First-principles data

Calculations on the reaction In(CH3)3(g) + H* → In(CH3)2* + CH4(g) (exchange with a surface group; the molecule's C atom bonds to the surface group's H atom, and the rest of the molecule stays on the surface) at a surface P atom on H-covered, 2×2-reconstructed InP(001) surface (one H on each dimer, 1.39 nm² cell) with transition-state theory on rev-vdW-DF2//r2SCAN+rVV10 (remark: not checked against measurements) yield a log10 of the reaction rate per free site in s⁻¹ from the gas at 1 Torr and 400 °C of 0.2, a log10 of the reaction rate per free site in s⁻¹ from the gas at 1 Torr and 550 °C of 0.3, a log10 of the reaction rate per free site in s⁻¹ from the gas at 1 Torr and 700 °C of 0.3, a common logarithm of the rate constant in s⁻¹ for the adsorbed reactant to cross the barrier at 400 °C of 6.9, a common logarithm of the rate constant in s⁻¹ for the adsorbed reactant to cross the barrier at 550 °C of 7.9 and a common logarithm of the rate constant in s⁻¹ for the adsorbed reactant to cross the barrier at 700 °C of 8.6.
Calculations on a silicon dangling bond back-bonded to three carbon atoms near the interface of SiO2 with the (11-20) face of 4H-SiC (0.8 Å into the 4H-SiC from interface 1, total charge +1, reaction: Si-H + H in a bond of the channel → bare Si + H2) with r2SCAN (remark: one path at one site in one model; the bonds that change differ from those named; the H2 is bound to the site; may include a change elsewhere in the stack; only H's modes are counted; the same calculation in HSE06 missed its lab check) yield a zero-point energy contribution to the forward reaction barrier for hydrogen (¹H) of -0.148 eV, a zero-point energy of the transition state minus that of the reactant state, with deuterium of -0.105 eV, a ΔZPE‡_rev (H) of -0.029 eV, a zero-point shift of the backward barrier, ²H of -0.021 eV, a reaction ZPE change, products minus reactants, with ¹H of -0.119 eV and a change in reaction energy due to zero-point energy, deuterated of -0.084 eV.
With r2SCAN+rVV10//rev-vdW-DF2, we obtain for SiH3SiH2 adsorbed on the Co/Si-terminated (100) surface of CoSi precovered with 3.2 Me-amd per nm² (1.56 nm² cell, Me-amd: N,N'-dimethylacetamidinate) (remark: the same calculation in rev-vdW-DF2 missed its lab check on clean surfaces; the layer has a lower arrangement that the search missed; the slab's lower magnetic state isn't used) a formation energy with SiH4(g) and H2(g) as reference states of -0.80 eV.
Calculations on the reaction B-O + CH3OH → B-OCH3 + H-O of one molecule with one B-O bond in Si28B6P4O75 glass (a borophosphosilicate with Si, B and P in the atomic proportions 14:3:2) (at one 1.36 Å bond picked as typical, with the attacked B bonded to 3 O, and the leaving O to 1 B and 1 Si at an angle of 139° to the bond) with PBE0-D3(BJ) on r2SCAN+rVV10 geometries (remark: the same calculation in r2SCAN+rVV10 missed its lab check on reaction energies; the glass is a bond-switching model) yield a ΔE_r with respect to the isolated gas molecule and the empty glass host (exothermic if < 0) of 0.07 eV.
Calculations on the recoil ejection of OH from the surface of rearranged form of amorphous HfO2 with F, then modified (added HF: 0.8 per nm²) (kick along the outward normal to the group OH as a whole, which has 2 O-Hf bonds to the surface and whose O lies 2.52 Å below the highest atom, 1.19 nm² cell at 0 K, one trajectory after a recoil of 11.13 eV) with r2SCAN molecular dynamics (remark: a learned potential made the glass) yield an E_kin,⊥(OH) at t = 50.85 fs of 1.45 eV and an E_kin,⊥(OH) at t = 64.22 fs of 1.24 eV.
Calculations on the etch step (*GeH)(*Si)2SiH + H2O2(g) → (*GeH)(*Si)SiH(OH) + *Si(OH) (H2O2 breaking the Si-Si back bond) on Si0.5Ge0.5(100)-(2×1):H (one H per dimer atom) (at the Si that starts bonded to H at 1.49, Si at 2.35, Si at 2.36 and Ge at 2.46 Å, whose 2.36 Å bond breaks, 1.22 nm² cell) with r2SCAN+rVV10 (remark: its k-points omit Γ, so the gap may be too wide; one random arrangement of the alloy) yield an E_HOMO − E_vac of the slab before reaction of -5.06 eV, a lowest unoccupied level of the slab relative to the vacuum level before reaction of -3.38 eV, an E_HOMO of the reacted slab (E_vac = 0, any gas product removed) of -4.79 eV and a lowest unoccupied energy level of the slab relative to vacuum after the reaction step and removal of any gaseous product of -3.04 eV.
Calculations on a C atom (in a molecule with no bond to the surface; bonded to H, N and 2 C; one of 2 alike) of intact adsorbed SiH3(NiPr2) on hydroxylated α-cristobalite SiO2(101) (single silanols, 4.9 OH/nm²) (coverage 0.61 per nm²) with PBEsol ΔSCF on r2SCAN+rVV10 geometries (remark: not checked against measurements) yield a core-level C 1s binding-energy shift (relative to C bonded to H, N and 2 C in gaseous SiH3(NiPr2)) of 0.04 eV.
With r2SCAN+rVV10, we obtain for the removal of one surface atom as H2O(g) on TiO2-terminated tetragonal SrTiO3(001), initially clean, with 5.0 HBr nm⁻² adsorbed (1.21 nm² cell) (remark: not checked against measurements; a rebuilt layer, which a real surface needn't reach; an upper bound) a removal energy of the most easily removed site found, with surface species providing any ligands of 1.37 eV.